DFT results

hexagonal lanthanum trifluoride [P63/mmc] | GW (G₀W₀@PBEsol) | calculated smallest direct gap 10.77 eV | median energy of the optical transitions 16.21 eV; vs observed: LaF3 (P-3c1): band gap = 9.7 eV